monoclinic Ca5MnP4 (#8)
functional: PBEsol
remark: not the ground state
enthalpy of formation: -0.97 eV per atom

orthorhombic SrScCuSSe2 (#63)
functional: r2SCAN
enthalpy of formation: -1.77 eV per atom

rhombohedral TaV3Te8 (#166)
functional: LDA
remark: doubtful: it includes the strain energy of another functional's geometry
enthalpy of formation: -0.24 eV per atom

trigonal ordered Sn0.5Si0.5BiTe3 (#157)
functional: PET-OMat-S (machine-learned potential)
remark: doubtful: it includes the strain energy of another functional's geometry
enthalpy of formation: -0.17 eV per atom